Q: What does MACE-MPA-0 (machine-learned potential) give for the copper aluminum tin oxide CuAlSn₂O₆ in Pmm2, No. 25?
A: The ΔH_f is -1.55 eV/atom.

Task: estimate the PBE+D2 result for Al₃NAs₂ in P3m1, No. 156.
Answer: ΔH_f -0.44 eV/atom

Q: What does rVV10 give for the Ti-Cd compound Ti₂Cd in I4/mmm, No. 139?
A: The ΔH_f is -0.06 eV/atom.

Q: What does SCAN give for the indium gallium aluminum arsenide InGaAlAs₃ in Imm2, No. 44?
A: The ΔH_f is -0.42 eV/atom.

Q: What does PBE+U give for the silver thallium chromium fluoride AgTl₂CrF₆ in Fm3̄m, No. 225?
A: The ΔH_f is -2.33 eV/atom.

Task: estimate the PBEsol result for the lead aluminum hafnium oxide PbAl₂HfO₆ in R32, No. 155 (remark: doubtful: it includes the strain energy of another functional's geometry).
Answer: ΔH_f -2.66 eV/atom

Q: What does r2SCAN give for the niobium tungsten silicide NbWSi₄ in C2/m, No. 12 (remark: doubtful: it includes the strain energy of another functional's geometry)?
A: The ΔH_f is -0.37 eV/atom.

Q: What does r2SCAN give for the lead silicide Pb₃Si₅ in C222, No. 21?
A: The ΔH_f is 0.42 eV/atom.

Q: What does PBEsol give for the Er-Y-Ga-Cd compound ErYGaCd in F4̄3m, No. 216?
A: The ΔH_f is -0.52 eV/atom.

Q: What does LDA give for VSn₄S₉Se in P3m1, No. 156?
A: The ΔH_f is -0.56 eV/atom.

Task: estimate the SCAN result for the nickel palladium silicide NiPdSi₂ in P2₁/m, No. 11 (remark: doubtful: it includes the strain energy of another functional's geometry).
Answer: ΔH_f -0.52 eV/atom

Q: What does PET-OMat-S (machine-learned potential) give for CsNaSnN2 in P-4m2?
A: The ΔH_f is 0.31 eV/atom.